Simulation summary

formula & system & method & remark & position of the +3/+2 level above the valence-band top of orthorhombic Hf₀.₅Zr₀.₅O₂ [eV] & position of the +2/+1 level above the valence-band top of orthorhombic Hf₀.₅Zr₀.₅O₂ [eV] \\
\hline
O vacancy plus H close to the interface between orthorhombic-phase Hf₀.₅Zr₀.₅O₂(100) and amorphous SiO₂ & located 1.8 Å inside the orthorhombic Hf₀.₅Zr₀.₅O₂ layer from interface 2 & TASK & one site in one model; a metastable level in HSE06; the passivant doesn't stay bonded at the defect; its depth differs with its charge; the same calculation in HSE06 missed its lab check & 3.17 & 1.83 \\